First-principles data

Q: What does PBE give for Ge5Si6 (space group C2/c, monoclinic) (pressurized to 6 GPa)?
A: The mean density of states in a window of roughly ±0.4 eV centred on E_F is 0.386 states/eV per atom.

Task: estimate the PBE+SOC result for WNb3Se7Te (space group P3m1) (+1.5% biaxial strain in the (0001) plane) (remark: doubtful).
Answer: mean density of states in a window of roughly ±0.4 eV centred on E_F 0.584 states/eV per atom

Q: What does r2SCAN give for In3Cu5O4 (space group C2/m, monoclinic) (pressurized to 20 GPa)?
A: The mean density of states in a window of roughly ±0.4 eV centred on E_F is 0.258 states/eV per atom.

Q: What does PBEsol give for Hf5P5O2 (space group C2/m, monoclinic)?
A: The mean density of states in a window of roughly ±0.4 eV centred on E_F is 0.235 states/eV per atom.

Q: What does r2SCAN give for DyLaRu6C4 (space group P6/mmm, hexagonal) (remark: doubtful: the run may have ended in a false, metastable or unconverged electronic or spin state)?
A: The mean density of states in a window of roughly ±0.4 eV centred on E_F is 0.569 states/eV per atom, the spin polarization around the Fermi energy is -40.38 % and the maximum atom-resolved spin moment is 4.700 Bohr magnetons.

Task: estimate the WC result for LaIn6 (space group P4/nbm, tetragonal) (uniaxial strain ε = -1.5% along [100]).
Answer: mean density of states in a window of roughly ±0.4 eV centred on E_F 0.267 states/eV per atom

Q: What does LDA give for Ru11Pt (space group Pmm2, orthorhombic)?
A: The mean density of states in a window of roughly ±0.4 eV centred on E_F is 0.904 states/eV per atom.

Q: What does PBE+D3(BJ) give for PtSSe (space group P3m1, trigonal) (+2% strain along [1-100], no Poisson relaxation)?
A: The mean density of states in a window of roughly ±0.4 eV centred on E_F is 0.213 states/eV per atom, the strain energy E_s is 4.507 meV atom⁻¹ and the σ (uniaxial, tension positive) is 3.963 GPa.